Calculated properties

AgGaTeSe (Cc), (010) surface, ending in AgTe over GaSe, from the bulk band edges by r²SCAN+rVV10 -> E_vac − E_VBM 5.32 eV
HgSe₂Zn (#33), (010) surface, outermost layer Se, subsurface HgZn, from the bulk band edges by HSE06 -> E_vac − E_VBM 5.93 eV
Bi₃PS₃ (#11), (100) surface, outermost layer S, subsurface Bi, from the bulk band edges by r²SCAN+rVV10 -> E_vac − E_VBM 5.24 eV
Cd₃MgTe₄ (#121), (102) surface, outermost layer Cd3MgTe4, subsurface Cd3MgTe4, from the bulk band edges by HSE06 -> E_vac − E_VBM 5.93 eV
chromium orthoborate (#167), (01-18) surface, outermost layer O, subsurface CrBO, from the bulk band edges by HSE06 -> E_vac − E_VBM 7.40 eV
Cu₂Mg₂Sb₄Sr₃ (#164), (10-10) surface, outermost layer a half-occupied layer of Sr, subsurface MgCuSb₂, from the bulk band edges by HSE06 -> E_vac − E_VBM 2.38 eV
MgHfF6 (Fm-3m), (100) surface, ending in half a plane of F over MgHfF4, from the bulk band edges by HSE06 -> E_vac − E_VBM 11.97 eV
AgO₅TeV (#14), (001) surface, outermost layer 2 O, subsurface V, from the bulk band edges by r2SCAN -> E_vac − E_VBM 6.79 eV
α-ruthenium tetraphosphide (#14), (001) surface, outermost layer a half-occupied layer of P, subsurface P, from the bulk band edges by HSE06 -> E_vac − E_VBM 5.64 eV
antimonic oxide (#15), (100) surface, outermost layer O, subsurface Sb, from the bulk band edges by HSE06 -> E_vac − E_VBM 8.94 eV
Ca₄Se₅Sr (#12), (010) surface, outermost layer Ca4Se5Sr, subsurface Ca4Se5Sr, from the bulk band edges by HSE06 -> E_vac − E_VBM 5.27 eV
PtRb₂S₂ (#71), (010) surface, outermost layer S, subsurface Rb₂Pt, from the bulk band edges by HSE06 -> E_vac − E_VBM 5.13 eV
Ag3P11 (Cm), (11-1) surface, ending in half a plane of Ag over P, from the bulk band edges by HSE06 -> E_vac − E_VBM 5.02 eV
chalcopyrite zinc germanium diphosphide, (001) surface, outermost layer a half-occupied layer of P, subsurface ZnGe, from the bulk band edges by r2SCAN -> E_vac − E_VBM 5.55 eV
NbP2S8 (P-4n2), (101) surface, ending in S (out of PS) over P, from the bulk band edges by HSE06 -> E_vac − E_VBM 6.19 eV
orthorhombic strontium zirconium trioxide (#62), (010) surface, outermost layer SrO, subsurface O, from the bulk band edges by r2SCAN -> E_vac − E_VBM 4.37 eV
digallium tetrabromide (#52), (101) surface, outermost layer Ga, subsurface Br, from the bulk band edges by HSE06 -> E_vac − E_VBM 6.70 eV
P₂S₈Zn₃ (#118), (111) surface, outermost layer 4 S, subsurface 3 Zn, from the bulk band edges by r2SCAN -> E_vac − E_VBM 6.27 eV
CeB2O4Cl (P-1), (011) surface, ending in O over BO, from the bulk band edges by HSE06 -> E_vac − E_VBM 7.03 eV
CaMn₄O₁₅Si₅ (#2), (100) surface, outermost layer MnO, subsurface O, from the bulk band edges by HSE06 -> E_vac − E_VBM 6.49 eV
F₆MgSnZn (#149), (10-11) surface, outermost layer F, subsurface F and Zn, from the bulk band edges by r2SCAN -> E_vac − E_VBM 6.86 eV
lanthanum aluminium oxide (#74), (110) surface, outermost layer a half-occupied layer of LaO₃, subsurface Al, from the bulk band edges by HSE06 -> E_vac − E_VBM 6.87 eV
La₂MgMoO₆ (#2), (1-11) surface, outermost layer 2 O, subsurface O, from the bulk band edges by r²SCAN+U -> E_vac − E_VBM 4.74 eV
Cu₂Mg₂P₄Sr₃ (#164), (10-10) surface, outermost layer a half-occupied layer of Sr, subsurface MgCuP₂, from the bulk band edges by HSE06 (remark: The ionisation energy lies outside the usual range, so it may be wrong) -> E_vac − E_VBM 1.98 eV
Sb₂Se₂Te (#166), (01-15) surface, outermost layer Se, subsurface Sb₂Te, from the bulk band edges by HSE06 -> E_vac − E_VBM 4.78 eV
Sr2AlMoO6 (I4/mmm), (101) surface, ending in half a plane of Al over SrO3, from the bulk band edges by HSE06 -> E_vac − E_VBM 4.60 eV
AgGaSeS (I212121), (110) surface, ending in Se over AgGa, from the bulk band edges by r2SCAN -> E_vac − E_VBM 5.86 eV
As₃Cd₄Cs (#123), (101) surface, outermost layer a half-occupied layer of Cs, subsurface Cd, from the bulk band edges by HSE06 -> E_vac − E_VBM 3.63 eV
Mg₅SeTe₄ (#156), (10-10) surface, outermost layer Mg₅Te₃Se₂, subsurface Mg₅Te₅, from the bulk band edges by HSE06 -> E_vac − E_VBM 6.14 eV
GeInSe₃ (#162), (10-12) surface, outermost layer Se, subsurface Se, InGe, Se and Se, from the bulk band edges by HSE06 -> E_vac − E_VBM 6.21 eV
Cs2PdI2Br4 (I4/mmm), (101) surface, ending in half a plane of I over Cs, from the bulk band edges by HSE06 -> E_vac − E_VBM 6.14 eV
HgMg₃S₄ (#215), (210) surface, outermost layer a half-occupied layer of Mg, subsurface S, from the bulk band edges by r2SCAN -> E_vac − E_VBM 6.43 eV